Calculated properties

Sc4BiSb2 (I-42d) by hybrid DFT (HSE06) -> electronic density of states near the Fermi level (within about 0.4 eV) 0.839 states/eV per atom
La2Pd3AgP4 (P-4m2), neutral Pd-on-Ag antisite, 40-atom cell by HSE03 -> electronic density of states near the Fermi level (within about 0.4 eV) 0.273 states/eV per atom
Zr5Ga4 (P63/mcm) by r2SCAN+SOC -> electronic density of states near the Fermi level (within about 0.4 eV) 0.843 states/eV per atom
In3Sn5 (Pmmm) by DFT (r2SCAN) -> electronic density of states near the Fermi level (within about 0.4 eV) 0.482 states/eV per atom
ZrTi3Pd12 (P4/mmm), neutral Pd vacancy (site 2 of 5), 32-atom cell by v2-sregTM -> electronic density of states near the Fermi level (within about 0.4 eV) 0.833 states/eV per atom
Zr3Ru4Ga (R-3m) by DFT (PBEsol) -> electronic density of states near the Fermi level (within about 0.4 eV) 0.399 states/eV per atom
CuNi2AlTe4 (I-4) by BEEF-vdW -> electronic density of states near the Fermi level (within about 0.4 eV) 0.814 states/eV per atom, formation energy referenced to the I-42m phases of Cu3AlTe4 and Ni3AlTe4 3.001 meV atom⁻¹
Ag3Ca3Ga (P-1), Cd substitutional on Ga (CdGa), on 1 of 4 sublattice sites by DFT (PBEsol) -> electronic density of states near the Fermi level (within about 0.4 eV) 0.572 states/eV per atom
Ca3MgPd8 (Cm), neutral vacancy on the Pd sublattice (VPd) (site 4 of 4), supercell of 36 atoms by DFT (r2SCAN) -> electronic density of states near the Fermi level (within about 0.4 eV) 0.486 states/eV per atom
Cu3MoTe4 (P-43m), I substitutional on Te (ITe), on 1 of 16 sublattice sites by DFT (PBEsol) -> electronic density of states near the Fermi level (within about 0.4 eV) 0.690 states/eV per atom
Pt6Rh2Ru (C2/m) by DFT (r2SCAN) -> electronic density of states near the Fermi level (within about 0.4 eV) 1.429 states/eV per atom
Ni2SbSn (P-6m2), neutral vacancy on the Ni sublattice (VNi), supercell of 32 atoms by r2SCAN+rVV10 -> electronic density of states near the Fermi level (within about 0.4 eV) 0.466 states/eV per atom
CuLi2NiO4 (P2/m), neutral Li self-interstitial (Li_i), supercell of 32 atoms by DFT (PBEsol) -> electronic density of states near the Fermi level (within about 0.4 eV) 0.267 states/eV per atom
C2Ge3Si7 (P3m1), neutral interstitial O (O_i), supercell of 36 atoms by TM (remark: doubtful: the cells may differ in a second way, such as a distortion that only some of them made, so their differences needn't come from the stated change) -> electronic density of states near the Fermi level (within about 0.4 eV) 0.104 states/eV per atom
S8Ta2VW (P3m1), P substitutional on S (P_S) (site 6 of 8), on 1 of 24 sublattice sites by r2SCAN+D3(BJ) -> electronic density of states near the Fermi level (within about 0.4 eV) 0.365 states/eV per atom, spin polarization around the Fermi energy -20.09 %, net spin magnetisation per cell 7.248 μ_B, maximum spin magnetic moment on a single atom 1.018 μ_B
N4ScZr4 (I4/m), P substitutional on N (PN), on 1 of 16 sublattice sites by MS-B86bl -> electronic density of states near the Fermi level (within about 0.4 eV) 0.360 states/eV per atom